Simulation summary

| crystal | system | method | remark | q_Hirshfeld(Co) [e] | charge on the Cp moiety from Hirshfeld population analysis [e] | sum of Hirshfeld atomic charges over the CO ligand [e] | Hirshfeld charge on the tetrahydrofuran ligand [e] | Hirshfeld spin on Co | Hirshfeld α − β electron population of the cyclopentadienyl ligand |
|---|---|---|---|---|---|---|---|---|---|
| gaseous CoCp(CO)(thf) | name: carbonyl(cyclopentadienyl)(tetrahydrofuran)cobalt | ωB97X-D3(BJ) | a ground state's spin is unsure | 0.10 | -0.22 | -0.07 | 0.19 | 1.87 | 0.16 |